DFT results

| formula | symmetry | system | method | lowest zone-center optical phonon frequency (negative if imaginary) [cm⁻¹] |
|---|---|---|---|---|
| Cd2HgZn3S6 | P3m1 | +2% biaxial strain in the (10-10) plane, other dimensions held | r²SCAN | 24.63 |